Simulation summary

## SiH2OCH(CH2N(CH3)2)(CH3) adsorbed on Ni/Si-terminated NiSi(010) (axes b < a < c)
rev-vdW-DF2 results
shortest adsorbate-to-substrate N–Si bond distance: 2.20 angstrom
shortest adsorbate-to-substrate O–Si bond distance: 1.88 angstrom
shortest adsorbate-to-substrate Si–Ni bond distance: 2.30 angstrom
minimum Si-Si bond length between adsorbate and surface: 2.36 angstrom
shortest adsorbate-to-substrate H–Ni bond distance: 1.55 angstrom
max. C-C bond length (adsorbate): 1.53 angstrom